compound; space group; case; theory; remark; result
FeAlSn; I4mm; +2.25% biaxial strain in the (001) plane; vdW-DF-cx; -; magnetic moment per atom 0.33 μ_B/atom
HfTaNb2S8; C2/m, no. 12; biaxially strained by +3% in the (100) plane, cell otherwise fixed; r2SCAN; -; density of states N(E) averaged over approximately EF ± 0.4 eV 0.418 states/eV per atom
TaCoNiPt; F-43m, no. 216; -; EAM (force field); -; mean atomic volume 13.4 Å^3/atom
K2TlPO4; Imm2; -; r2SCAN+D3(BJ); doubtful; conduction-band effective mass 1.02 m0
YCo2Al2; I4/mmm, no. 139; -; r2SCAN+rVV10; -; calculated bandgap energy 0.00 eV
Ta4FeZn; P4/mmm; -; MACE-MPA-0 (machine-learned potential); -; "second-order elastic constant C11 227.8 GPa; second-order elastic constant C12 116.3 GPa; second-order elastic constant C13 146.1 GPa; second-order elastic constant C33 208.6 GPa; second-order elastic constant C44 50.44 GPa"
Ca2Sc3O6; C2/m, no. 12; -; PBEsol; -; elastic-constant Debye temperature TD 680.7 K
TaW4Cr4; I4/mmm, no. 139; at 12 GPa; r2SCAN; -; mean atomic volume 13.7 Å^3/atom